Computed values

We ran r2SCAN on an O atom (bonded to 3 In; 1.62 Å from the defect) at interstitial H (charge -1; as a hydroxyl; nearest metals In at 2.5 Å, In at 2.7 Å, In at 2.8 Å, In at 2.8 Å and In at 3.1 Å) in amorphous In-Zn-O with In:Zn = 1:1 (remark: not checked against measurements; a learned potential made the glass; it may ionize in a larger cell; metals trap two of the electrons, and in HSE06 such forms are almost never as stable as charge +1; without the cell's charged background, about 0.2 eV higher per unit of positive charge; with the core hole its sign may differ) and found that its initial-state contribution to the O 1s binding energy shift from the average over O atoms in the defect-free film is -0.16 eV and its O 1s binding energy shift in the initial-state approximation, relative to the same atom without the defect is 0.08 eV. When cleavage through a sheet of Cr on Ir sites in the (111) plane of Ir (Fm-3m) (3.91 Cr per nm² or 1 per 4 primitive cells of the plane, neutral cell, cut between atomic planes 2.22 Å apart) is calculated with r2SCAN (remark: this method missed its lab check; r2SCAN probably overstates the clean faces' magnetism), the change in relaxed cleavage energy per chromium atom (energy of segregation from the crystal to the cleaved surface, negative means embrittlement) is 0.28 eV and the relative change in relaxed work of separation with respect to the pure crystal is 3.5 %. When rhenium replacing gallium in alpha-gallium mononitride (charge +2, spin 1, about C3v symmetry, nucleus: Ga with 4 N at 1.92 to 2.04 Å, 3.21 Å from the atom with the most spin, mean of 3 alike) is calculated with HSE06 (remark: the isotropic part lacks core polarization), the ⁶⁹Ga A-tensor eigenvalue of least magnitude is 40.0 MHz, the intermediate-magnitude principal value of the ⁶⁹Ga hyperfine tensor is 40.3 MHz and the largest-magnitude principal value of the ⁶⁹Ga hyperfine tensor is 50.9 MHz. When the SiH(CH3)3* → SiH(CH3)2* + CH3* step on acac-precovered Mo(110) (2.3 acac nm⁻²) (1.75 nm² cell, acac: acetylacetonate) is calculated with RPBE//rev-vdW-DF2 (remark: the layer has a lower arrangement that the search missed; only an estimate, as no saddle converged; further bonds break past the saddle; the reactant is unbound in this method, so this means little), the activation energy from the adsorbed reactant is 2.33 eV. When [Pd(C2H4NO2)(OH)(H2O)] in water (square planar, singlet, ligand bound by 1 amine N and 1 carboxyl O; ligand, in any protonation state: glycinate) is calculated with B3LYP-D4/C-PCM with no outer waters, the maximum harmonic vibrational wavenumber is 3798 cm⁻¹. We ran r2SCAN+rVV10 on cobalt-doped zinc blende ZnO, 4.17 at.% on the cation sublattice (zero stress, one Zn46Co2O48 special quasirandom structure (SQS)) (remark: not checked against measurements; a structure has almost no gap, so the k-mesh may be too coarse) and found that its total energy difference with respect to the wurtzite phase is 16.8 meV per formula unit. When the reaction of aqueous F⁻ and NH4⁺ with Si(SiH3)2(OH)-H that breaks its Si-H bond (a cluster representing silicon) (associative reaction path, 1 M etchant as a preformed complex, 3 added explicit waters) is calculated with DLPNO-CCSD(T)/CBS//B3LYP-D4 plus ωB97M-V/SMD solvation (remark: this method missed its lab check), the activation free energy at 25 °C (largest rise from the reactants or any earlier minimum) is 79.0 kJ mol⁻¹ and the log10(k_Eyring/s⁻¹) per bond at 25 °C with 1 mol/L pre-associated etchant is -1.0. When gaseous Al(OH)(Me-amd)2 (name: bis(N,N'-dimethylacetamidinato)(hydroxo)aluminium) is calculated with ωB97X-D3(BJ), the widest N–Al–O angle is 122 °. We ran rev-vdW-DF2 on the band of the umbrella of CH3 bonded to Pt (the higher in wavenumber of 2 such; one mode per cell) at the reacting site after the step Pt(MeCp)Me3 → C9H15Pt* + H* (Pt(MeCp)Me3 dissociates at a C-H bond of the ring's methyl) on clean (0001) surface of ruthenium (cell area 1.0 nm²) (remark: not checked against measurements; the product may have lower forms) and found that its per-cell infrared absorption intensity for light polarized normal to the surface is 25 km/mol. We ran HSE06 on tungsten replacing hafnium neighboring yttrium replacing hafnium in hafnium zirconate (Pc) (alloy with ordered site occupancies, energetically preferred defect structure taken separately for each charge) (remark: not checked against measurements) and found that its relaxation volume at charge +1, Fermi level at the top of the valence band is 2.5 Å^3, its relaxation volume in charge state +1 with the Fermi level at the conduction band minimum is 4.2 Å^3, its change in formation energy per unit tensile biaxial strain in the (001) plane for charge state +1 with the Fermi level at the valence band maximum is -56 meV/% and its rate of change of formation energy with axial tensile strain, stress applied along [100] only, charge +1, electron chemical potential at the valence band maximum is -48 meV/%. We ran r2SCAN ΔSCF on r2SCAN+rVV10 geometries on a surface Co atom (bonded to 7 Si, and to Ti of the adsorbate; 0.7 Å below the adsorbate-free surface's top heavy atom) beside intact adsorbed Ti(OMe)4 on adsorbate-free CoSi2(111) cut to expose an intact Si-Co-Si sandwich layer (adsorbed at a surface density of 0.91 × 10¹⁴ per cm²) (remark: its lab check passed, but had no case like this; its calibration, in a metal, may not carry over) and found that its Co 2p3/2 core-level binding energy relative to E_F (calibrated against one experimental peak) is 778.85 eV. When HBr-mediated Ga–N bond scission in the GaN model cluster Ga(OH)2(H2O)-NHGa(OH)2(H2O) in water (3 extra explicit H2O, [preassociated etchant] = 1 M, via initial coordination of the entering group to the metal) is calculated with ωB97M-V/C-PCM//B3LYP-D4 (remark: this method missed its lab check; includes the metal's uptake of water; the metal may hold too few waters; forms with a further bridge, which can be much lower, were left out), the free energy of the pre-reaction complex with respect to the isolated reactants at 25 °C is -44.9 kJ mol⁻¹ and the ΔG‡(TS1) vs. separated reactants (Ga–Br formation, 25 °C) is -37.8 kJ mol⁻¹. When Nb single atom + V_Se(top) in free-standing 1H-MoSe2 monolayer (transition state for permeation through the layer) is calculated with r2SCAN+rVV10 (remark: the highest hop lies on one face, not in the crossing), the height above the mid-plane of the sheet is -3.03 Å, the Bader partial charge of niobium is 0.97 e, the m_Hirshfeld(Nb) is 2.71 Bohr magnetons, the spin moment of the whole cell (N↑ − N↓) is 5 Bohr magnetons, the d_min(Nb–Se) is 2.45 Å and the energy penalty for distorting the sheet is 0.44 eV. When the removal of one surface atom as GaH(g) on initially unpassivated GaAs(110) with hydrogen adsorbed to an areal density of 3.0 atoms/nm² (1.35 nm² surface cell) is calculated with rev-vdW-DF2//r2SCAN+rVV10 (remark: not checked against measurements; an upper bound), the lowest removal energy found among the sites, with any ligands supplied by the surface is 3.27 eV. We ran ωB97M-V/SMD//B3LYP-D4 on the aqueous F⁻ etch step on SiN_x (cage cluster Si4(NH)6, Si-N bond broken at corner Si(OH)-NH, other corners H-passivated) (3 additional explicit H₂O, etchant at 1 mol L⁻¹, associative reaction path) (remark: this method missed its lab check) and found that its G_rel of the intermediate (adduct, 25 °C, separated reactants as reference) is 33.2 kJ mol⁻¹ and its Gibbs free energy of TS2 (Si–N bond cleavage with 2 H transfers) relative to the separated reactants at 25 °C is 54.1 kJ mol⁻¹. When the third intermediate in the aqueous cleavage of the Si-N bond of Si(NH2)(OH)2-N(SiH3)2 (a cluster model of silicon nitride) by HF2⁻ with NH4⁺ (3 further explicit waters, etchant at 1 mol/L, its parts already together, associative path; at this point: adduct) is calculated with ωB97M-V/SMD//B3LYP-D4, the Wiberg bond index of the Si–N bond to the leaving group is 0.42, the intrinsic atomic orbital (IAO) charge on the Si center is 1.86 e and the net atomic charge of the leaving N from IAO population analysis is -1.10 e.